{"formula": "single V adatom on one-layer MoS2", "xc": "rev-vdW-DF2", "remark": "the same calculation in r2SCAN+rVV10 missed its lab check on metal adatoms", "adsorption energy from the free atom (negative if bound) [eV]": -2.642}